DFT results

r2SCAN predicts that Zr5Al3N (P6_3/mcm) has a magnetic moment of 0.00 μ_B/atom.

HSE06+D3 gives ThOI2 (P6_3/mmc) a calculated smallest direct gap of 2.30 eV, a calculated band gap including spin-orbit coupling of 1.88 eV, a D_calc of 7.63 g cm⁻³ and an energy above the convex hull of competing phases of -37 meV per atom.

r2SCAN gives Eu2SiO4 (P21/c) a magnetic moment of 2.00 μ_B/atom. Experimentally, Eu2SiO4 (orthorhombic, Pnma) has a saturation moment per atom of 1.71 μB (powder, 0 K).

r2SCAN predicts that CaMgZn4Al4Ge4 (P-3m1) has a formation energy from the elements of -0.20 eV atom⁻¹.

r²SCAN+rVV10 predicts that AlGe8Sb (Imm2) has a D_calc of 5.07 g cm⁻³, an energy above the convex hull of competing phases of 48 meV per atom and a cohesive energy per atom of 3.90 eV atom⁻¹.

r2SCAN predicts that BaC6F (P6_3/mmc) has a cell volume per atom of 11.6 A^3/atom.

DD-RSH-CAM with spin-orbit coupling gives KNa2As (Fm-3m) a calculated energy band gap of 1.59 eV.

r2SCAN predicts that ThMo6Se2S6 (P-1) has a magnetic moment of 0.00 μ_B/atom.

vdW-DF-cx predicts that iridium ditelluride (IrTe2) (Pnnm) has a formation energy from the elements of -0.18 eV atom⁻¹.

r²SCAN+rVV10 predicts that a (110)-oriented surface of AgSi2SbAs2 (Cmc2_1) has a surface formation energy of 0.52 J m-2.

r²SCAN+U gives Ba3VO5 (I4/mcm) (remark: the magnetic order is undecided) a magnetic moment of 0.00 μ_B/atom.

r2SCAN gives BaMgAs2 (Imm2) a formation energy from the elements of -1.05 eV atom⁻¹.

r²SCAN+rVV10 predicts that BiCd2SbI4 (R3m) has a bulk modulus B of 19 GPa.

r2SCAN gives Y4NiN3 (Cmcm) a formation energy from the elements of -1.53 eV atom⁻¹.

PBEsol gives BSb3N (P321) a D_calc of 5.79 g cm⁻³ and a DOS at EF of 0.35 per eV per atom.

r2SCAN gives ordered Cs2Te1.5S1.5 (P1) a formation energy from the elements of -0.98 eV atom⁻¹.